compound, symmetry, system, theory, result
Mg2Rh2O5 (magnesium rhodium oxide), "Pbam, No. 55", no spin, r²SCAN+U, ρ_calc 6.19 g/cm³
AlCaMgNaO12Si4, "C2, No. 5", -, DFT (r2SCAN), formation energy per atom -3.10 eV/atom